DFT results

Q: What does PBEsol on r2SCAN geometries give for sulfur on the tungsten sublattice at the γus configuration for (110) slip by 1/2[1-11] in W [Im-3m, No. 229] (remark: not checked against measurements; a lower structure may be missing)?
A: The ΔE_seg (site adjacent to the fault plane, nearest position, negative = segregation favored) is -1.076 eV.

Q: What does transition-state theory on HSE06-D3(BJ)//r2SCAN+rVV10 give for butylamine adsorbed on methyl-terminated amorphous SiO2 with residual OH (2.8 Si-CH3 and 1.4 OH per nm²), a model of SiOCH (1.45 nm² cell) (remark: not checked against measurements; one patch of a glass that a learned potential made; the slab may have a lower form)?
A: The molecular desorption activation energy from the local Arrhenius slope at 250 °C is 1.03 eV, the log10 of the molecular desorption rate constant in s⁻¹ at 150 °C is 5.7, the log10 of the molecular desorption rate constant in s⁻¹ at 250 °C is 8.1, the log10 of the molecular desorption rate constant in s⁻¹ at 350 °C is 9.6 and the log10 of the molecular desorption rate constant in s⁻¹ at 450 °C is 10.8.

Q: What does LAK on r2SCAN geometries give for an O atom (bonded to 1 In and 2 Ga; 3.56 Å from the defect) at an O vacancy holding one H (charge -1; as H on metal; the missing O was bonded to 2 Ga and 1 Zn; nearest metals Ga at 1.8 Å, Zn at 2.0 Å, Ga at 2.8 Å, Zn at 3.1 Å and Zn at 3.6 Å) in low-density a-InGaZnO4 model with ρ = 5.24 g·cm⁻³ (remark: such values missed their lab check; a learned potential made the glass; it may ionize in a larger cell; metals trap two of the electrons, and in HSE06 such forms are almost never as stable as charge +1)?
A: The ¹⁷O QCC (C_Q) is 5.32 MHz.

Q: What does DFT (r2SCAN) give for a substrate-free layer, 0.95 nm thick, parallel to the (110) plane of Ir [Fm-3m, No. 225] (7 atomic layers, 300 K, current along [1-10]) (remark: not checked against measurements)?
A: The ballistic electrical conductance per unit width with a rigid -0.2 eV shift of the Fermi level is 20.1 G₀/nm, the ballistic electrical conductance per unit width with a rigid -0.1 eV shift of the Fermi level is 20.7 G₀/nm, the ballistic electrical conductance per unit width with a rigid +0.1 eV shift of the Fermi level is 18.9 G₀/nm and the ballistic electrical conductance per unit width with a rigid +0.2 eV shift of the Fermi level is 19.4 G₀/nm.

Task: estimate the transition-state theory on rev-vdW-DF2//r2SCAN+rVV10 result for the reaction O-H* + Ru(tmm)(CO)3 → O-Ru(CO)3(tmm·H)* (Ru(tmm)(CO)3 = tricarbonyl(trimethylenemethane)ruthenium) at a full inhibitor layer of (dimethylamino)trimethylsilane (bound by SiMe3(NMe2) + H* → SiC3H9* + C2H7N; 3.4 per nm²), less one molecule per cell, on amorphous TiO2 with 4.1 OH per nm² (1.46 nm² cell, gas at 10 Pa) (remark: not checked against measurements; one patch of a glass that a learned potential made; with estimated vibrations).
Answer: Arrhenius activation energy at 250 °C, relative to the adsorbed state 0.66 eV, lg(k/s⁻¹) for the reaction starting from the adsorbed state, 250 °C 4.9, lg(k_rev/s⁻¹), T = 250 °C 4.2 and log10 of the forward turnover frequency in s⁻¹ at 250 °C, neglecting the reverse reaction -4.5

Q: What does DFT (r2SCAN) give for an O atom (neighbours Ga at 1.87 Å (which has 4 O), Ga at 1.89 Å (5 O), Ga at 1.89 Å (4 O); 3.48 Å from the defect) at an O vacancy holding two H (charge 0; as two H on metals; the missing O was bonded to 3 Ga; nearest metals Ga at 1.6 Å, Ga at 1.8 Å, Ga at 2.7 Å, Ga at 2.8 Å and Ga at 3.4 Å) in Ga2O3 in the amorphous state (remark: not checked against measurements; a learned potential made the glass; with the core hole its sign may differ)?
A: The initial-state O 1s core-level shift (CLS) from the mean O binding energy in the defect-free film is 0.91 eV and the O 1s BE shift (initial state only, same atom, defective minus pristine) is 0.48 eV.

Q: What does HSE06 on r2SCAN geometries give for an O atom (bonded to 1 In, 2 Ga and 1 Zn at 1.88 to 2.19 Å) in amorphous In-Ga-Zn oxide (In:Ga:Zn = 1:3:2) (defect-free, quenched sample 3) (remark: such values missed their lab check; a learned potential made the glass)?
A: The ¹⁷O QCC (C_Q) is -2.34 MHz.

Q: What does r2SCAN+rVV10 give for polar orthorhombic (Pca21) HfO2 ((101) film at 0% biaxial strain, uniform polarization reversal with oxygen crossing the cation planes, through Pbcm)?
A: The mean anion displacement relative to the cations is 0.688 Å and the Z* of an anion averaged over its travel is -2.04 e.

Q: What does r2SCAN-D4//PBE0-D3(BJ) give for the gas-phase reaction Zr(NiPr2)4 → Zr(NHiPr)(NiPr2)3 + propene (remark: not checked against measurements)?
A: The heat of reaction at 298 K (ΔH, negative if exothermic) is 21.7 kJ mol⁻¹.

Task: estimate the DFT (r2SCAN) result for Ag substituting for Ti in amorphous Ti42C17N41 (mean over sites) (remark: a learned potential made the glass).
Answer: net Bader charge of Ag 0.40 e, Bader atomic volume of Ag 15.6 Å³, Ag magmom 0.0 μ_B and shortest interatomic distance from Ag 2.19 Å

Q: What does DFT-PBEsol give for antipolar orthorhombic (Pbca) ZrO2 with Ge on 6.25% of the cation sites, with the dopants filling adjacent cation planes in turn, normal to the polar phase's b axis (stress-free, Zr30Ge2O64 cell) (remark: not checked against measurements)?
A: The shortest cell edge in the pseudocubic setting is 5.016 Å, the second-longest pseudocubic lattice parameter is 5.054 Å and the pseudocubic long-axis length is 5.223 Å.

Q: What does PBE0-D3(BJ)//ωB97X-D3(BJ) give for the gas-phase abstraction RhCl(CO)2 + CH3 → Rh(CO)2 + CH3Cl (remark: the same calculation in ωB97M-V missed its lab check on activation energies)?
A: The enthalpy of activation at 298 K (doublet pathway, from separated reactants) is 23.7 kJ mol⁻¹.

Task: estimate the DFT (r2SCAN) result for an In atom (bonded to 5 O; 3.78 Å from the defect) at an O vacancy holding two H (charge 0; as two H on metals; the missing O was bonded to 4 In; nearest metals In at 1.8 Å, In at 2.4 Å, In at 2.5 Å, In at 3.1 Å and In at 3.7 Å) in In2O3 in the amorphous state (remark: not checked against measurements; a learned potential made the glass; with the core hole its sign may differ).
Answer: initial-state In 1s core-level shift (CLS) from the mean In binding energy in the defect-free film 0.16 eV and In 1s BE shift (initial state only, same atom, defective minus pristine) 0.08 eV

Task: estimate the LAK + Landauer transport result for the Al-terminated θ-CuAl2(110) / 4 atomic planes of hcp Ru(0001) / Al-terminated θ-CuAl2(110) junction (listed from the bottom up, matched at 1:3:1 surface cells, strained by up to 3.1%, close-packed rows parallel) (remark: the same calculation in r2SCAN missed its lab check on sharp joins of pure metals; an idealized interface).
Answer: area-specific resistance 2.31 fΩ m², average electron reflection coefficient 67.1 % and Landauer G/A 0.2909 ×10¹⁵ S/m²

Q: What does RPBE + transition-state theory with a kT/h prefactor give for near-interfacial oxygen vacancy in the Al2O3/Ge(001) system (0.4 Å into the amorphous Al2O3 from interface 1, the upper (001) face of Ge against Al2O3, total charge 0, reaction: among the atoms of the O vacancy + H2, a step that breaks Ge-H, Ge-H and Al-O and forms Ge-H, Ge-H, Ge-O, O-Al, Al-O and Al-H) (remark: one path at one site in one model; a more direct path may be much lower; not checked against measurements)?
A: The log10(kf/s⁻¹) with zero-point energy correction at 125 °C is 4.3, the log10(kf/s⁻¹) with zero-point energy correction at 400 °C is 8.1, the log10 of the ZPE-corrected reverse rate constant in s⁻¹ at 125 °C is 6.1 and the log10 of the ZPE-corrected reverse rate constant in s⁻¹ at 400 °C is 9.1.

Q: What does PBE0-D3(BJ)/SMD//B3LYP-D4 give for the aqueous cleavage of the Si-H bond of Si(SiH3)(NH2)(OH)-H (a cluster model of silicon with nitrogen) by OH⁻ (3 further explicit waters, etchant at 1 mol/L, associative path) (remark: this method missed its lab check)?
A: The ΔG‡(25 °C, largest rise from reactants or any earlier minimum) is 49.2 kJ mol⁻¹ and the log₁₀(k_TST/s⁻¹) per bond (25 °C, [etchant] = 1 M) is 4.2.